DFT results

crystal; system; functional; remark; ΔE_rxn (species adsorbed separately) [eV]
reaction MoCp2Cl2* + AlH3* → MoCp2Cl* + AlH3Cl* on Mo(110); -; rev-vdW-DF2; "this method puts whole depositions too far uphill; a bond is so stretched that an adsorbate may be little more than its pieces"; -2.78
reaction cymene* + O* → cyclo[C(C(CH3)2)CHCHC(CH3)CHCH]* + OH* on Ru(0001); cymene: p-cymene; RPBE//rev-vdW-DF2; not checked against measurements; 0.28